formula	system	functional	remark	result
clean TiN(100)	reaction MoCl5 → MoCl4* + Cl* at a full inhibitor layer of benzoic acid (bound by PhCOOH → C7H5O2* + ½ H2; 5.6 per nm²), less one molecule per cell,, cell footprint 1.78 nm², gas pressure set to 10 Pa	transition-state theory on r2SCAN+rVV10	not checked against measurements; each molecule is taken to wait as the bound ion; from a constrained structure, not a true saddle; the top may be a constrained point on the way into the layer; with estimated vibrations	log10(k_−1/s⁻¹) for the reverse step at 400 °C -9.6; log10 of the reactive sticking coefficient at 400 °C -14.6
bare Mo(110)	reaction AlCl3 → AlCl2* + Cl* at a full inhibitor layer of (dimethylamino)trimethylsilane (bound by SiMe3(NMe2) → SiC5H14N* + ½ H2; 2.0 per nm²), 1.54 nm² cell, gas at 10 Pa	transition-state theory on r2SCAN+rVV10	not checked against measurements; a higher saddle may lie on the way; other bonds change too; the inhibitors move aside, over an unknown barrier; with estimated vibrations	log10(k_−1/s⁻¹) for the reverse step at 250 °C 5.7
OH-terminated amorphous HfO2 (6.7 OH nm⁻²)	reaction O-H* + HfCp(NMe2)3 → O-Hf(C5H5)(NMe2)2* + HNMe2 (HfCp(NMe2)3 = (cyclopentadienyl)tris(dimethylamido)hafnium) at a full inhibitor layer of 1,3-dimethylimidazol-2-ylidene (bound by IMe + H* → C5H9N2*; 0.8 per nm²), cell footprint 1.19 nm², gas pressure set to 10 Pa	transition-state theory on r2SCAN+rVV10	not checked against measurements; from a constrained structure, not a true saddle; one patch of a glass that a learned potential made; the rate leaves out the wait in a deeper state, so may be far too fast; the top may be a constrained point on the way into the layer; with estimated vibrations	log10(k_−1/s⁻¹) for the reverse step at 250 °C 0.2; log10 of the reactive sticking coefficient at 250 °C -1.4
bare (111) face of copper	reaction CCTBA → Co2(CO)5(C6H10)* + CO* (CCTBA = dicobalt hexacarbonyl tert-butylacetylene) at a full inhibitor layer of aniline (bound by aniline → C6H6N* + ½ H2; 5.4 per nm²), cell footprint 1.48 nm², gas pressure set to 10 Pa	transition-state theory on rev-vdW-DF2//r2SCAN+rVV10	not checked against measurements; a product has no bond to the surface, and might desorb; a structure isn't fully relaxed; a surface atom is drawn up, over an unknown barrier; from a constrained structure, not a true saddle; its electronic state is in doubt; with estimated vibrations	log10(k_−1/s⁻¹) for the reverse step at 250 °C 11.2
bare TaN(100), cubic phase, distorted	reaction Ru(C6H6)(chd) → C12H13Ru* + H* (by C-H scission, on the surface's metal atoms; Ru(C6H6)(chd) = (benzene)(1,3-cyclohexadiene)ruthenium), cell footprint 1.54 nm², gas pressure set to 10 Pa	transition-state theory on optB88-vdW//r2SCAN+rVV10	r2SCAN+rVV10 missed its lab check on sticking probabilities; a higher saddle may lie on the way; a lower path may exist; a structure isn't fully relaxed; its electronic state is in doubt; the ideal slab's distortion is peculiar to this cell	log10(k_−1/s⁻¹) for the reverse step at 250 °C 6.7; log10 of the reactive sticking coefficient at 250 °C 0.0
bare CoSi2(111) slab with a Si-Co-Si top trilayer	reaction C4H9S* → C4H9* + S* at a full inhibitor layer of butanethiol (bound by BuSH → C4H9S* + H*; 3.6 per nm²), slab cell with a surface area of 1.10 nm²	transition-state theory on r2SCAN+rVV10	this method missed its lab check on layers' densities and losses; the products may lie far above their lowest places; with estimated vibrations	log10(k_−1/s⁻¹) for the reverse step at 250 °C -9.0
bare (110) face of tungsten	reaction C8H17S* → C8H17* + S* at a full inhibitor layer of 1-octanethiol (bound by OctSH → C8H17S* + ½ H2; 6.1 per nm²), slab cell with a surface area of 1.48 nm²	transition-state theory on optB88-vdW//r2SCAN+rVV10	r2SCAN+rVV10 missed its lab check on layers' densities and losses; the products may lie far above their lowest places; with estimated vibrations	log10(k_−1/s⁻¹) for the reverse step at 250 °C 9.4
bare (111) face of rhodium	reaction Ru(tmm)(CO)3 → C7H5O3Ru* + H* (by C-H scission; Ru(tmm)(CO)3 = tricarbonyl(trimethylenemethane)ruthenium), cell footprint 0.99 nm², gas pressure set to 10 Pa	transition-state theory on r2SCAN+rVV10	this method missed its lab check on sticking probabilities; other bonds change too; r2SCAN+rVV10's magnetism here may be an artefact	log10(k_−1/s⁻¹) for the reverse step at 250 °C 6.5; log10 of the reactive sticking coefficient at 250 °C 0.0
bare (10-10) face of ruthenium	reaction Ru(EtCp)2 → C14H17Ru* + H* (by C-H scission; Ru(EtCp)2 = bis(ethylcyclopentadienyl)ruthenium) at a full inhibitor layer of aniline (bound by aniline → C6H6N* + ½ H2; 3.3 per nm²), cell footprint 0.92 nm², gas pressure set to 10 Pa	transition-state theory on optB88-vdW//r2SCAN+rVV10	not checked against measurements; its electronic state is in doubt; r2SCAN+rVV10's magnetism here may be an artefact; the inhibitors move aside, over an unknown barrier; with estimated vibrations	log10(k_−1/s⁻¹) for the reverse step at 250 °C 9.3; log10 of the reactive sticking coefficient at 250 °C -11.3
amorphous Si3N4 with surface densities of 4.3 NH2 and 4.3 NH per nm²	reaction N-H* + MoCl5 → N-MoCl4* + HCl at a full inhibitor layer of phenol (bound by phenol → C6H5O* + H*; 1.7 per nm²), less one molecule per cell,, cell footprint 1.16 nm², gas pressure set to 10 Pa	transition-state theory on HSE06-D3(BJ)//r2SCAN+rVV10	not checked against measurements; its edge-sharing tetrahedra may be unusually reactive; one patch of a glass that a learned potential made; the slab has a lower form; with estimated vibrations	log10(k_−1/s⁻¹) for the reverse step at 400 °C 8.7; log10 of the reactive sticking coefficient at 400 °C 0.0
OH-terminated amorphous Al2O3 (7.2 OH nm⁻²)	reaction O-H* + MoO2(acac)2 → O-MoO2(acac)* + Hacac (MoO2(acac)2 = bis(acetylacetonato)dioxomolybdenum) at a full inhibitor layer of bis(dimethylamino)dimethylsilane (bound by SiMe2(NMe2)2 + H* → SiC4H12N* + C2H7N; 1.8 per nm²), cell footprint 1.11 nm², gas pressure set to 10 Pa	transition-state theory on optB88-vdW//r2SCAN+rVV10	not checked against measurements; a higher saddle may lie on the way; an unconfirmed saddle; one patch of a glass that a learned potential made; the slab has a lower form; with estimated vibrations	log10(k_−1/s⁻¹) for the reverse step at 250 °C -1.4; log10 of the reactive sticking coefficient at 250 °C -7.3
wz-CoO(0001) with 5.7 bridging OH nm⁻², as a model of the native oxide on cobalt	reaction O-H* + SiMe2(NMe2)2 → O-SiMe2(NMe2)* + HNMe2 (SiMe2(NMe2)2 = bis(dimethylamino)dimethylsilane), cell footprint 1.40 nm², gas pressure set to 10 Pa	transition-state theory on rev-vdW-DF2//r2SCAN+rVV10	this method missed its lab check on sticking probabilities; a lower path may exist; this method nearly closes the oxide's gap; with estimated vibrations	log10(k_−1/s⁻¹) for the reverse step at 250 °C -1.4; log10 of the reactive sticking coefficient at 250 °C -8.9
bare (111) face of platinum	reaction C2H3O2* + H2 → AcOH + H* at a full inhibitor layer of acetic acid (bound by AcOH → C2H3O2* + ½ H2; 7.2 per nm²), cell footprint 1.67 nm², gas pressure set to 10 Pa	transition-state theory on optB88-vdW//r2SCAN+rVV10	r2SCAN+rVV10 missed its lab check on layers' densities and losses	log10(k_−1/s⁻¹) for the reverse step at 250 °C 4.7; Arrhenius activation energy for desorption of the gaseous product at 250 °C 0.55 eV; decadic logarithm of the rate constant for release of the gaseous product from the surface in s⁻¹ at 250 °C 11.5; log10 of the reactive sticking coefficient at 250 °C -5.4
OH-terminated hexagonal La2O3(0001) at a coverage of 10.0 OH nm⁻²	reaction O-H* + HfCp(NMe2)3 → O-Hf(C5H5)(NMe2)2* + HNMe2 (HfCp(NMe2)3 = (cyclopentadienyl)tris(dimethylamido)hafnium), cell footprint 1.20 nm², gas pressure set to 10 Pa	transition-state theory on ωB97M-V//r2SCAN+rVV10	r2SCAN+rVV10 missed its lab check on sticking probabilities; the slab has a lower form; the surface has many forms, and lower ones may exist	log10(k_−1/s⁻¹) for the reverse step at 250 °C 4.4; log10 of the reactive sticking coefficient at 250 °C -0.1
amorphous SiO2 with 4.1 OH·nm⁻² following the surface reaction O-H* + Ru(cymene)(chd) → O-Ru(cymene)(chd·H)*	reaction Ru(cymene)(chd·H)* + H2 → RuH(cymene)(chd·H)* + H* (with that H on an atom that held the fragment), cell footprint 1.45 nm², gas pressure set to 10 Pa	transition-state theory on HSE06-D3(BJ)//r2SCAN+rVV10	not checked against measurements; a lower path may exist; a product has no bond to the surface, and might desorb; one patch of a glass that a learned potential made; other bonds change too; the precursor's own reaction is doubtful; the slab has a lower form	log10(k_−1/s⁻¹) for the reverse step at 250 °C -2.5
Ru(0001) surface covered by disordered RuO2 with 3.8 OH/nm² (Ru native-oxide model)	reaction C3H9OSi* + H2O → C3H10OSi + OH* at a full inhibitor layer of (dimethylamino)trimethylsilane (bound by SiMe3(NMe2) + H* → SiC3H9* + C2H7N; 2.5 per nm²), cell footprint 1.57 nm², gas pressure set to 10 Pa	transition-state theory on r2SCAN+rVV10	this method missed its lab check on layers' densities and losses; a higher saddle may lie on the way; a structure isn't fully relaxed; its electronic state is in doubt; one patch of a glass that a learned potential made	log10(k_−1/s⁻¹) for the reverse step at 250 °C 12.3
bare Co(0001)	reaction C2H3O2* → C2H3O* + O* at a full inhibitor layer of acetic acid (bound by AcOH → C2H3O2* + ½ H2; 6.8 per nm²), 1.47 nm² cell	transition-state theory on r2SCAN+rVV10	this method missed its lab check on layers' densities and losses; other bonds change too; the products may lie far above their lowest places; with estimated vibrations	log10(k_−1/s⁻¹) for the reverse step at 250 °C 11.4
hydroxylated m-ZrO2(-111), bridging OH coverage 4.5 nm⁻²	reaction Mo(cht)(CO)3 → Mo(cht)(CO)2* + CO (Mo(cht)(CO)3 = tricarbonyl(cycloheptatriene)molybdenum), cell footprint 1.33 nm², gas pressure set to 10 Pa	transition-state theory on rev-vdW-DF2//r2SCAN+rVV10	this method missed its lab check on sticking probabilities; a lower, reacted state exists; the saddle may be that of another motion; with estimated vibrations	log10(k_−1/s⁻¹) for the reverse step at 250 °C 2.5; log10 of the reactive sticking coefficient at 250 °C -17.2
Si(100)-(2×1), with one OH and one H on each dimer, and every OH on the same side of the row	reaction O-H* + MoCl5 → O-MoCl4* + HCl at a full inhibitor layer of (dimethylamino)trimethylsilane (bound by SiMe3(NMe2) + H* → SiC3H9* + C2H7N; 3.4 per nm²), less one molecule per cell,, 1.18 nm² cell, gas at 10 Pa	transition-state theory on HSE06-D3(BJ)//r2SCAN+rVV10	not checked against measurements; its electronic state is in doubt; with estimated vibrations	log10(k_−1/s⁻¹) for the reverse step at 400 °C 1.4; log10 of the reactive sticking coefficient at 400 °C -7.8